Simulation summary

With GFN1-xTB (tight binding), we obtain for Ga3Al4P4As3 in R3m a minimum optical phonon frequency ω_min at the Γ point (imaginary modes negative) of 35.39 cm-1. Calculations on orthorhombic Ta3NbC4 in Cmmm, no. 65 with PET-OMat-S (machine-learned potential) yield a minimum optical phonon frequency ω_min at the Γ point (imaginary modes negative) of 78.82 cm-1. Calculations on orthorhombic LuYGa2O6 in Imm2, no. 44 with r2SCAN yield a minimum optical phonon frequency ω_min at the Γ point (imaginary modes negative) of -70.56 cm-1, a ⟨ε∞⟩ of 4.220 and a polarization-averaged long-wavelength refractive index of 2.054. Calculations on rhombohedral CaPbF4 in R-3m, no. 166 with PET-MAD-S 1.6 (machine-learned potential) yield a minimum optical phonon frequency ω_min at the Γ point (imaginary modes negative) of 85.58 cm-1. With SevenNet-0 (machine-learned potential), we obtain for trigonal Cd2Zn2S3Se in P3m1, no. 156 a minimum optical phonon frequency ω_min at the Γ point (imaginary modes negative) of 29.38 cm-1. Calculations on CaMg2As2 in P-3m1 with PBE yield a minimum optical phonon frequency ω_min at the Γ point (imaginary modes negative) of 107.1 cm-1, a ⟨ε∞⟩ of 9.086 and a polarization-averaged long-wavelength refractive index of 3.014. Calculations on rock-salt ScN in Fm-3m (+4.5% biaxial strain in the (001) plane) with SCAN yield a minimum optical phonon frequency ω_min at the Γ point (imaginary modes negative) of 35.89 cm-1. With PBE, we obtain for tetragonal In2PAs in P-4m2, no. 115 a minimum optical phonon frequency ω_min at the Γ point (imaginary modes negative) of 57.46 cm-1. Calculations on BaSr2O3 in P-3m1 (-1% uniaxial strain along [0001]) with SevenNet-l3i5 (machine-learned potential) yield a minimum optical phonon frequency ω_min at the Γ point (imaginary modes negative) of 66.70 cm-1. With LDA, we obtain for LiRh in P-6m2 a minimum optical phonon frequency ω_min at the Γ point (imaginary modes negative) of 198.7 cm-1. Calculations on hexagonal Ni4InGe in P-6m2, no. 187 with PET-OMat-S (machine-learned potential) yield a minimum optical phonon frequency ω_min at the Γ point (imaginary modes negative) of -55.11 cm-1. With PBE, we obtain for rutile SnO2 a minimum optical phonon frequency ω_min at the Γ point (imaginary modes negative) of 94.14 cm-1.